Simulation summary

crystal; symmetry; system; theory; remark; result
Pb₅Sn₂S₇; P1̄; -; DFT-PBEsol; -; "lattice parameter a 5.876 Å; length of lattice vector b 7.169 Å; cell length c 9.246 Å; ρ 7.072 g/cc; average nearest-neighbour interatomic distance 2.890 Å; shortest interatomic distance 2.851 Å"
Ni2Cu13; P-1; (001) surface, 13.9 Å film; HISS; doubtful: it includes the strain energy of another functional's geometry; surface energy per unit area 1.93 J m-2